LiTi2S4 (P-3m1, No. 164) by vdW-DF-cx => density 3.28 g/cm³, energy above competing phases 14 meV/atom, states at Fermi level 0.46 per eV per atom
ZnSO4 (Cmcm, No. 63) by DFT (r2SCAN) => density 4.03 g/cm³, energy above competing phases -52 meV/atom, cohesive energy 4.20 eV/atom [experimental value: ZnSO4 (Pnma): density = 3.8 g/cm³, cohesive energy = 2389 kJ/mol (standard enthalpy of atomisation at 298 K)]
LiBeP (P4/nmm, No. 129) by r2SCAN+rVV10 => density 2.01 g/cm³, energy above competing phases -127 meV/atom, cohesive energy 3.68 eV/atom [experimental value: density = 1.98 g/cm³ (anti-PbFCl type)]
TbLuCl6 (R-3) by r2SCAN+rVV10 => density 4.23 g/cm³, energy above competing phases 27 meV/atom
HfNiSn half-Heusler by DFT (r2SCAN) => density 10.53 g/cm³, energy above competing phases -199 meV/atom, cohesive energy 5.44 eV/atom [experimental value: density = 10.5 g/cm³ (AgAsMg type, powder, X-ray density)]
KTa3N5 (Cmcm, No. 63) by DFT (PBE) => density 9.59 g/cm³, cohesive energy 6.55 eV/atom, states at Fermi level 0.35 per eV per atom
CaIrPdSi2 (I-4m2, No. 119) by DFT (r2SCAN) => density 7.74 g/cm³, cohesive energy 5.40 eV/atom, states at Fermi level 0.54 per eV per atom
CsLiWO4 (P31c) by DFT (PBEsol) => density 4.77 g/cm³
KVF6 (R-3m, No. 166) by DFT (r2SCAN) => density 2.98 g/cm³, energy above competing phases -112 meV/atom, cohesive energy 4.44 eV/atom
SrNiF6 (R-3m, No. 166) by DFT (r2SCAN) => density 4.48 g/cm³, energy above competing phases -137 meV/atom, cohesive energy 4.21 eV/atom
Ca2Ni2Al (C2/c, No. 15) by DFT (r2SCAN) => density 3.83 g/cm³, cohesive energy 3.70 eV/atom, states at Fermi level 0.45 per eV per atom
Cs2NiF6 (Fm-3m) by r2SCAN+U => density 4.14 g/cm³, energy above competing phases -108 meV/atom
CsPt (P6_3/mmc, No. 194) by DFT (PBE) => density 7.16 g/cm³, cohesive energy 3.16 eV/atom, states at Fermi level 0.54 per eV per atom
Cs2LiLuCl6 (Fm-3m) by r2SCAN+rVV10 => density 4.01 g/cm³, energy above competing phases -27 meV/atom, cohesive energy 4.08 eV/atom
CaLa2PtGe2 (Pnma) by DFT (r2SCAN) => density 6.87 g/cm³, energy above competing phases 41 meV/atom, cohesive energy 4.90 eV/atom
Pb2Cd(BO3)2 (P-3, No. 147) by vdW-DF3-opt2 => density 6.12 g/cm³, energy above competing phases 36 meV/atom
AgTe2I (P2_1/c, No. 14) by r2SCAN+rVV10 => density 6.07 g/cm³, energy above competing phases -7 meV/atom, cohesive energy 2.56 eV/atom
LaTcSi (P2_13, No. 198) by DFT (r2SCAN) => density 6.65 g/cm³, energy above competing phases 291 meV/atom, cohesive energy 5.29 eV/atom, states at Fermi level 0.59 per eV per atom
Na2ScO2F (P-3m1, No. 164) by BEEF-vdW => density 3.19 g/cm³
TiNbMoB6 (P-6m2, No. 187) by DFT (r2SCAN) => density 6.32 g/cm³, energy above competing phases 54 meV/atom, cohesive energy 6.70 eV/atom, states at Fermi level 0.39 per eV per atom
C15 NdMg2 by DFT (r2SCAN) => density 3.92 g/cm³, energy above competing phases 8 meV/atom, states at Fermi level 0.94 per eV per atom
Ba2CaC6O6N6 (R-3, No. 148) by DFT (r2SCAN) => density 3.63 g/cm³, energy above competing phases -16 meV/atom, cohesive energy 6.03 eV/atom
Sb2O5 (C2/c) by DFT (r2SCAN) => density 6.65 g/cm³, energy above competing phases -127 meV/atom, cohesive energy 4.17 eV/atom [experimental value: density = 6.7 g/cm³, cohesive energy = 4.2 eV per atom]
Ca3PdSi (C2/m, No. 12) by DFT (r2SCAN) => density 3.12 g/cm³, energy above competing phases 90 meV/atom, cohesive energy 3.53 eV/atom, states at Fermi level 0.51 per eV per atom